| formula | case | method | remark | maximum F-W-N angle [degrees] |
|---|---|---|---|---|
| gaseous WF5(NiPr2)⁺ | doublet, cation of: (diisopropylamido)pentafluorotungsten | ωB97X-D3(BJ) | the ion is at best metastable | 176 |